Computed values

Q: What does r2SCAN meta-GGA give for ScHfTaO6 in P42nm (temp. 300 K)?
A: The cubic forces at classical thermal displacements percent of harmonic is 14, the four phonon percent of heat carrying phonons scattering is 6 and the tunnelling percent of conductivity is 5.